DFT results

Sr2Bi2O2S3 (C2/m, no. 12), (010) slab, 7.9 Å thick / HSE06 hybrid DFT / E_vac − E_VBM: 5.06 eV
palladium selenite (PdSeO3), neutral point defect v_Pd in a sheet, simulation box of 40 atoms / r2SCAN meta-GGA / total spin moment per cell: 2 Bohr magnetons / maximum site-projected spin moment: 0.301 Bohr magnetons
Ga2S2Te (I41md, no. 109), point defect Pd_Ga, 1 out of 12 / rSCAN (remark: doubtful: it includes the strain energy of another functional's geometry) / substitutional energy: 2.78 eV
germanium carbide (GeC) (P42/mnm, no. 136) / N12 / elastic tensor component C33: 435.9 GPa / elastic tensor component C44: 130.8 GPa / Poisson's ratio (Hill): 0.206 / Vickers hardness H_V from an empirical formula: 19.63 GPa / polycrystalline P-wave velocity: 7.829 km/s / speed of sound (shear waves, polycrystal): 4.763 km/s
MnFe5Co6 (Immm, no. 71), neutral point defect B_i, 24-atom cell, μ_i = μ_i(pure element) / DFT (PBEsol) / E_form: 1.27 eV
CoPt3Ni2Cu2Al8 (I4mm, no. 107) / DFT (PBEsol) / volume: 13.0 Å³ per atom
Ti2W10AlCu3 (Fmm2) / SevenNet-0 (machine-learned potential) / bulk modulus B_0: 278 GPa
BaSr5ZrO8 (Immm) / r2SCAN meta-GGA (remark: doubtful) / directionally averaged hole effective mass (harmonic mean): 1.087 m₀
AgIn2Sn2 (I4mm) / r2SCAN meta-GGA / N(E) within ~0.2 eV of E_F: 0.445 states/eV per atom
PdZn3 (I4/mmm, no. 139) / HSE06 hybrid DFT / N(E) within ~0.2 eV of E_F: 0.178 states/eV per atom / ⟨v_F⟩: 12.83 10⁵ m/s
Cu6MnWSe8 (P-4m2, no. 115), neutral point defect Se_i, simulation box of 32 atoms / PBEsol+DMFT / largest long-lived d-shell local moment in the paramagnetic state: 4.242 Bohr magnetons / maximum equal-time d-shell moment: 4.343 Bohr magnetons
Pb3Hg3SeTe4S (Cm, no. 8) / PET-OMAD-S (machine-learned potential) / bulk modulus B_0: 29 GPa